TaNbCuAl3 (R3m), +1% uniaxial strain along [1-100] / r2SCAN meta-GGA / computed band gap: 0.00 eV
KNaLiAs (R3m) / DFT (PBEsol) (remark: without LO-TO splitting) / highest zone-center phonon: 323 cm⁻¹